{"formula": "amorphous SiO2 with 4.1 OH per nm²", "case": "C atom (in a molecule with no bond to the surface; bonded to O and Mo; one of 6 alike) of intact adsorbed Mo(CO)6, coverage 0.69 per nm²", "xc": "r2SCAN on r2SCAN+rVV10 geometries", "remark": "one small patch, and a learned potential made the glass; the surface is metastable, as it has a lower form", "ground-state Bader charge of C [e]": 0.93, "Bader atomic charge q(C) in the core-hole final state, hole charge counted [e]": 0.39, "gain in QTAIM electron population of the adsorbate due to the core hole (exaggerates the charge transfer)": 0.04, "initial-state ΔBE(C 1s) range across like atoms (max − min) [eV]": 0.40}